crystal, case, functional, remark, common logarithm of the equilibrium binding constant at 25 °C
the aqueous equilibrium [Cu(H2O)4]⁺ + C3H2O4²⁻ ⇌ [Cu(C3H2O4)(H2O)2]⁻ + 2 H2O, "ligand, in any protonation state: malonate", LC-ωPBE-D3(BJ)/SMD//B3LYP-D4 with no outer waters, the same calculation in ωB97M-V/SMD missed its lab check; the method's mean absolute error on like measurements is 8.8 log units, 7.8
reaction [In(H2O)6]³⁺ + H3SiO4⁻ ⇌ [In(H3SiO4)(H2O)5]²⁺ + H2O in aqueous solution, "ligand, in any protonation state: silicate", LC-ωPBE-D3(BJ)/SMD//B3LYP-D4 with no outer waters, the same calculation in ωB97M-V/SMD missed its lab check; the method's mean absolute error on like measurements is 8.8 log units, 17.5